Simulation summary

* BN: monolayer hexagonal BN with 2 O added, and 1 B and 2 N removed, structure c2a6f7: r²SCAN energy referenced to the starting point -2.61 eV
* Ge: the Ge(001) surface with 3 P and 3 H added, structure 9d03e5: PBEsol energy referenced to the starting point 0.26 eV
* Si: the Si(001) surface with 1 Sb, 1 Si and 3 H added, structure b35f54: r²SCAN energy referenced to the starting point -2.34 eV
* SiO2: α-quartz with 2 C, 1 N and 1 H added, and 2 Si removed, structure 092478: r²SCAN energy referenced to the starting point -0.79 eV
* HfO2: polar orthorhombic HfO2 with 1 O, 1 Si, 1 Y and 1 H added, and 2 Hf removed, in charge state −2, structure 00f594: PBEsol energy referenced to the starting point -0.65 eV
* WS2: monolayer WS2 with 3 S removed, structure 6a137d: PBEsol energy referenced to the starting point -0.07 eV
* C: diamond with 4 H added, in charge state −1, structure 5c9e24: PBEsol energy referenced to the starting point -1.12 eV
* GaN: GaN with 1 C and 3 F added, in charge state −1, structure b70565: PBEsol energy referenced to the starting point -2.22 eV
* SiC: 4H-SiC with 3 O added, structure 4e7095: r²SCAN energy referenced to the starting point 0.26 eV
* Al2O3: α-Al2O3 with 1 F and 2 O added, in charge state −1, structure 22eda2: PBEsol energy referenced to the starting point -0.16 eV
* ZrO2: monoclinic ZrO2 with 1 Nb added, and 1 O and 1 Zr removed, in charge state +1, structure 13daff: PBEsol energy referenced to the starting point -0.29 eV
* WSe2: monolayer WSe2 with 2 O and 1 H added, and 1 Se removed, structure a7a6bf: PBEsol energy referenced to the starting point 1.61 eV
* InSe: monolayer InSe with 1 F and 2 O added, structure 8cd22e: r²SCAN energy referenced to the starting point -0.37 eV